Simulation summary

GGA-PBEsol predicts that In4AlSb5(010) (Cm) (6.9 Å film) has an electron affinity of 4.57 eV. GGA-PBE predicts that the (010) surface plane of lanthanum yttrium oxide (LaYO3) (P21/m) (3.8 Å film) has an electron affinity of 1.52 eV. PBE+D3(BJ) gives a free-standing 2D crystal of Ga2TeSe (R3m) (3 layers) (remark: doubtful) an electron affinity of 3.86 eV. PBE+D3(BJ) predicts that the (11-20) surface of MgGeN2 (P3m1) (6.5 Å film) has an electron affinity of 3.93 eV. GGA-PBE gives Pb3Se2Te(110) (I4/mmm) (12.5 Å film) an electron affinity of 3.62 eV. HSE06 predicts that a free-standing 2D crystal of 2H-WSSe (P63mc) (4 layers) (remark: doubtful: the run may have ended in a false, metastable or unconverged electronic or spin state) has an electron affinity of 4.17 eV. PBE+D3(BJ) predicts that a free-standing 2D crystal of MoSeTe (Cm) (1 layer) (remark: doubtful) has an electron affinity of 3.38 eV. rev-vdW-DF2 gives a sheet of CrPS4 (C2/m) (2 layers) an electron affinity of 5.25 eV. rev-vdW-DF2 gives a free-standing 2D crystal of rhombohedral boron nitride (2 layers) (remark: doubtful) an electron affinity of 1.66 eV. When BN (cubic, F-43m) is measured, the electron affinity is -0.3 eV. GGA-PBEsol gives ScAlN2(001) (I41/amd) (4.2 Å film) an electron affinity of 2.59 eV. MS2 gives wurtzite cadmium telluride(10-10) (11.9 Å film) an electron affinity of 3.90 eV. Experiment gives CdTe (zinc blende, F-43m) an electron affinity of 4.28 eV (300 K). GGA-PBE predicts that ScIn2GaO6(11-20) (P-6m2) (6.9 Å film) has an electron affinity of 4.18 eV. optB88-vdW predicts that the (0001) surface of alpha-quartz GeO2 (P3221) (9.6 Å film) has an electron affinity of 5.13 eV. PBE+D3 predicts that a free-standing 2D crystal of Si3H has an electron affinity of 3.79 eV. HSE06@PBE predicts that a sheet of In3GaTe4 (Pm) (2 layers) (remark: doubtful) has an electron affinity of 3.90 eV. PBE+D3 gives corundum-type gallium oxide(0001) (6.8 Å film) an electron affinity of 4.23 eV. Measurements on Ga2O3 (C2/m) find an electron affinity of 4 eV (approximate). LDA+U predicts that a free-standing 2D crystal of VCrO2Cl2 (Pmm2) (1 layer) (remark: doubtful) has an electron affinity of 5.50 eV. LDA predicts that Nb2AsP(010) (Imm2) (3.4 Å film) has an electron affinity of 5.06 eV. LDA predicts that the (110) surface plane of orthorhombic tridymite (silica) (C2221) (13.1 Å film) has an electron affinity of 5.23 eV. Experimentally, SiO2 (amorphous) has an electron affinity of 0.9 eV (298 K). vdW-DF-cx gives a free-standing 2D crystal of WSTe (P63mc) (2 layers) (remark: doubtful) an electron affinity of 3.17 eV. GGA-PBE predicts that the (10-10) surface of wurtzite ZnSe (P63mc) (10.5 Å film) has an electron affinity of 4.04 eV. Experimentally, ZnSe (F-43m) has an electron affinity of 4.09 eV (approximate value). HSE06 gives zinc-blende indium antimonide(110) (13.8 Å film) an electron affinity of 3.72 eV. In experiments on the (110) surface of InSb (F-43m), the electron affinity is 4.59 eV (single crystal, (110) face, photoelectric threshold minus gap). GGA-PBEsol predicts that YNbN2S(11-20) (P-6m2) (3.6 Å film) has an electron affinity of 4.75 eV. GGA-PBE gives wurtzite boron phosphide(10-10) (5.5 Å film) an electron affinity of 4.51 eV.